Simulation summary

| crystal | case | method | remark | result |
|---|---|---|---|---|
| a free-standing (011) film of 8 cation layers cut from monoclinic (P21/c) ZrO2 | at +1.5% biaxial strain, bare | r2SCAN+rVV10 | not checked against measurements; the k-mesh can miss a band edge | electron affinity E<sub>vac</sub> − E<sub>C</sub> (bulk E<sub>C</sub>, avg. of both faces) 2.04 eV |
| cyclo[C(CH)CCHCHCH]* on Al/Sc-terminated Al<sub>3</sub>Sc(111) | - | rev-vdW-DF2 | this method missed its lab check | E<sub>f</sub> (vs. CH<sub>4</sub>(g), H<sub>2</sub>(g)) 6.39 eV |
| gaseous WClBr4⁻ | triplet, anion of: tetrabromochlorotungsten | PBE0-D3(BJ)//ωB97X-D3(BJ) | the singlet is spin-contaminated, so the true gap is probably about twice this | relative electronic energy of the singlet (triplet = 0) 0.34 eV |
| gaseous SiCl2BrI | name: bromodichloroiodosilane | ωB97X-D3(BJ) | - | net atomic charge of silicon in the Hirshfeld scheme 0.27 e; per-atom Cl Hirshfeld charge -0.09 e; net atomic charge of bromine in the Hirshfeld scheme -0.07 e; net atomic charge of iodine in the Hirshfeld scheme -0.03 e |